Computed values

Cs2P2SO5 in Imm2, +2% biaxial strain in the (001) plane; HISS; theoretical band gap 6.26 eV
InGaMgO4 in R3m, #160; DD-RSH-CAM; theoretical band gap 5.08 eV